When AgAlSeTe (space group Cc) is calculated with mBEEF, the orientationally averaged effective hole mass (harmonic average) is 0.430 mₑ.

When Hf₂ZrS₄Se₂ (space group Cm) is calculated with rev-vdW-DF2, the orientationally averaged effective hole mass (harmonic average) is 0.671 mₑ and the excess enthalpy over a mechanical mixture of P31m Hf₃S₄Se₂ and P31m Zr₃S₄Se₂ is 0.944 meV per atom.

When Sr4SeTe3 (space group Cmmm) is calculated with DFT-r2SCAN, the orientationally averaged effective hole mass (harmonic average) is 0.405 mₑ, the modulus of rigidity (Hill average) is 23.95 GPa, the Hill Young's modulus E_H is 59.09 GPa, the VRH Poisson's ratio is 0.234 and the aggregate compressional wave velocity V_P is 3.838 km/s.

When RbZnAs (space group P-6m2) is calculated with DFT-PBEsol (remark: doubtful: the gap is so narrow that the bands may be inverted), the orientationally averaged effective hole mass (harmonic average) is 0.151 mₑ.

When Be3CdTe4 (space group Cm) is calculated with DFT (LDA), the orientationally averaged effective hole mass (harmonic average) is 0.349 mₑ and the excess enthalpy over a mechanical mixture of P63mc CdTe and P63mc BeTe is 59.63 meV per atom.

When Ca₃SbBr₃ (space group Pm3̄m) is calculated with WC, the orientationally averaged effective hole mass (harmonic average) is 0.325 mₑ.

When Ba₃SeO₆ (space group R3̄) is calculated with TM (remark: doubtful), the orientationally averaged effective hole mass (harmonic average) is 8.464 mₑ.

We ran DFT-r2SCAN on ScSbO₄ (space group Cmmm) and found that its orientationally averaged effective hole mass (harmonic average) is 1.687 mₑ.